Computed values

Q: What does RPBE ΔSCF on r²SCAN+rVV10 geometries give for a surface Mo atom (bonded to 10 Mo, and to 2 C of the adsorbate; level with the adsorbate-free surface's top heavy atom; one of 2 alike) beside intact adsorbed Mo(C6H6)2 on adsorbate-free Mo (110) facet (coverage = 0.89/nm2) (remark: its lab check passed, but had no case like this; partly dissociated, with a bond stretched by over 18%)?
A: The core-level Mo 3d5/2 binding energy (from the Fermi level, calibrated to one measured line) is 227.66 eV and the core-level Mo 3d5/2 binding-energy shift (relative to the substrate's own line) is -0.24 eV.